Task: estimate the vdW-DF result for the rubidium potassium silver arsenide RbKAgAs (space group P2$_{1}$/m) (remark: doubtful: it includes the strain energy of another functional's geometry).
Answer: energy of formation -0.49 eV per atom

Q: What does mBEEF give for CuAl2-type Ta2Ni (space group I4/mcm) (remark: doubtful: it includes the strain energy of another functional's geometry)?
A: The energy of formation is -0.22 eV per atom.

Task: estimate the MACE-MPA-0+D3(BJ) (machine-learned potential) result for Sn3Se4S2 (space group Cm).
Answer: energy of formation -0.46 eV per atom

Q: What does DFT (LDA) give for Ba$_{4}$H$_{4}$Se$_{4}$I$_{3}$Br (space group Cm) (remark: doubtful: it includes the strain energy of another functional's geometry)?
A: The energy of formation is -1.34 eV per atom.

Task: estimate the rev-vdW-DF2 result for mercuric selenide (space group Pnma).
Answer: energy of formation -0.10 eV per atom
As measured, HgSe (sphalerite, F-43m) has a formation enthalpy of -58.6 kJ/mol.

Task: estimate the DFT (r2SCAN) result for the cesium gallium phosphide CsGaP (space group Immm).
Answer: energy of formation -0.49 eV per atom

Q: What does DFT-PBEsol give for Ba$_{4}$HfSnRu$_{2}$O$_{12}$ (space group R$\bar{3}$m)?
A: The energy of formation is -2.37 eV per atom.

Q: What does DFT (r2SCAN) give for Cu$_{9}$AlIn$_{2}$ intermetallic (space group Immm)?
A: The energy of formation is -0.05 eV per atom.